Computed values

| Compound | Space group | Functional | Maximum e$_{33}$ over all directions [C m⁻²] | Largest longitudinal piezoelectric modulus d [pC/N] | Maximum shear piezoelectric coefficient d [pC/N] | Absolute value of the hydrostatic piezoelectric charge coefficient [pC/N] | Effective g$_{33}$ along the optimum direction [mV m/N] | Maximum thickness-mode electromechanical coupling coefficient k_t² [%] |
|---|---|---|---|---|---|---|---|---|
| wurtz-stannite Cu$_{2}$MgSiS$_{4}$ | - | DFT-r2SCAN | 0.37 | 4.0 | 5.7 | 0.2 | 52.4 | 1.2 |
| cobalt manganese oxide Co$_{2}$Mn$_{3}$O$_{8}$ | Pmn2$_{1}$ | r2SCAN+U and PBEsol+U | 0.30 | 1.7 | 3.0 | 1.2 | 16.3 | 0.4 |
| strontium magnesium titanium nitride SrMg$_{3}$TiN$_{4}$ | Cm | DFT-r2SCAN | 0.58 | 3.4 | 5.3 | 2.6 | 24.5 | 1.2 |
| copper titanium telluride Cu$_{4}$TiTe$_{4}$ | I-42m | DFT-r2SCAN | 0.11 | 1.6 | 3.6 | 0.0 | 14.4 | 0.1 |
| iron scandium indium oxide FeScIn$_{2}$O$_{6}$ | R3 | r2SCAN+U and HSE06 | 1.16 | 5.6 | 5.9 | 3.8 | 33.3 | 3.3 |
| lanthanum yttrium scandium oxide LaY$_{3}$Sc$_{4}$O$_{12}$ | Pm | DFT-r2SCAN | 0.48 | 2.2 | 4.3 | 1.1 | 8.4 | 0.3 |
| SrGa$_{2}$As$_{2}$O$_{7}$ | R32 | DFT-r2SCAN | 0.13 | 2.0 | 4.1 | 0.0 | 19.9 | 0.1 |